Calculated properties

1. NbWSSe3 in P3m1, no. 156: HSE06+D3(BJ) bulk elastic modulus 67 GPa
2. AgCuCdSiTe4 in I-4, no. 82, +2% equibiaxial strain in (110): SevenNet-l3i5 (machine-learned potential) E_strained − E_unstrained 4.721 meV atom⁻¹, avg. in-plane stress (+ = tension) 1.241 GPa
3. Cs2PtCl2Br2 in Pmm2, no. 25, ε_biax = -3% in the (001) plane, all other strains zero: GGA-PBEsol static dielectric constant ε0 5
4. Ti4VCo in P4/mmm, no. 123: PET-OMat-S (machine-learned potential) highest Gamma-point phonon wavenumber of the calculated cell 264.4 1/cm
5. HfTaB2 in Amm2, no. 38: optB88-vdW ΔEf -0.7 eV atom⁻¹
6. Ti3Si4C7 in R3m, no. 160, +2% equibiaxial strain in (10-10): r2SCAN+D3(BJ) E_strained − E_unstrained 12.21 meV atom⁻¹, avg. in-plane stress (+ = tension) 8.383 GPa
7. Cd2B in P-3m1, no. 164: HSE ΔEf 0.3 eV atom⁻¹
8. ScMgPt2Al in I-4m2, no. 119: HSE N(E) within ~0.2 eV of EF 0.416 states/eV per atom
9. ScBa2TaO6 in Amm2, no. 38: GGA-PBEsol (remark: doubtful: two programs disagree under PBEsol) static dielectric constant ε0 60
10. Sn2CN4 in Aea2, no. 41, uniaxial strain ε = +2.4% along [001]: r²SCAN volume per atom 19 Å^3/atom
11. CdHgZn2S4 in R3m, no. 160, uniaxial strain ε = -1.5% along [11-20]: r²SCAN lowest ω_opt(Γ) (< 0 if imaginary) 24.04 1/cm
12. Lu4SiGe3O14 in R-3m, no. 166: r²SCAN ΔEf -3.0 eV atom⁻¹